compound, case, functional, remark, result
hydroxylated (-111) face of monoclinic-phase HfO2 bearing 2.3 terminal and 2.3 bridging OH groups per square nanometer, "C atom (in C6H17HfN3; bonded to 2 H, N and Hf) of the adsorbed product of the step O-Hf(NMe2)3* + O → O-Hf(NMe2)2(NMeCH2)* + OH (earlier: Hf(NMe2)4 binds at O-H and loses NMe2 as HNMe2), coverage 0.76 × 10¹⁴ cm⁻²", r²SCAN+rVV10, the product may have lower forms, bond length C-H 1.08 Å; bond length C-N 1.38 Å; bond length C-Hf 2.50 Å; height above the adsorbate-free surface's top heavy atom 1.1 Å
α-cristobalite SiO2(101) with 4.9 single silanols per nm², "C atom (in C4H13N2O3Si; bonded to 3 H and N; one of 4 alike) of the adsorbed product of the step O-SiH(NMe2)2* + O3 → O-Si(NMe2)2(OOOH)* (earlier: SiH(NMe2)3 binds at O-H and loses NMe2 as HNMe2), coverage 0.61 per nm²", r²SCAN+rVV10, the product may have lower forms, bond length C-H 1.09 Å; bond length C-N 1.47 Å; height above the adsorbate-free surface's top heavy atom 1.7 Å
bare α-Al2O3(1-102), "C atom (bonded to 3 H and C; one of 2 alike) of intact adsorbed acetylacetone (enol), coverage 0.82 per nm²", r²SCAN+rVV10, "at best metastable, as a reacted form is lower", bond length C-H 1.09 Å; bond length C-C 1.47 Å; height above the adsorbate-free surface's top heavy atom 3.0 Å
bare InP(110), "C atom (bonded to H, O and 2 C) of intact adsorbed iPrOH, coverage 0.68 per nm²", r²SCAN+rVV10, -, bond length C-H 1.10 Å; bond length C-O 1.46 Å; bond length C-C 1.51 Å; height above the adsorbate-free surface's top heavy atom 2.5 Å
β-Si3N4(0001) slab terminated by 6.0 NH2 and 6.0 NH per square nanometer of surface, "C atom (in C9H24N3Zr; bonded to 3 H and C; one of 3 alike) of the adsorbed product of the step N-H* + Zr(NEtMe)4 → N-Zr(NEtMe)3* + HNEtMe, coverage 0.67 × 10¹⁴ cm⁻²", r²SCAN+rVV10, the product may have lower forms, bond length C-H 1.09 Å; bond length C-C 1.53 Å; height above the adsorbate-free surface's top heavy atom 4.3 Å